Calculations on AuAgN2O6 (space group P2) with hybrid DFT (HSE06) yield a mean distance from Ag to its 6 nearest neighbours of 2.579 Å and a mean distance from Au to its 6 nearest neighbours of 2.637 Å.

With DFT (r2SCAN), we obtain for AgCu3Ni6Ca2 (space group Imm2) a mean distance from Ag to its 6 nearest neighbours of 2.546 Å.

Calculations on Ba2MgAgAl4 (space group C2/m) with DFT (r2SCAN) yield a mean distance from Ag to its 6 nearest neighbours of 2.666 Å and a mean distance from Mg to its 6 nearest neighbours of 2.799 Å.

With r²SCAN+rVV10, we obtain for CuAg3Mo2Te8 (space group F222) a mean distance from Ag to its 6 nearest neighbours of 2.832 Å.

With DFT (r2SCAN), we obtain for Ag3CuNi6Ca2 (space group Imm2) a mean distance from Ag to its 6 nearest neighbours of 2.584 Å.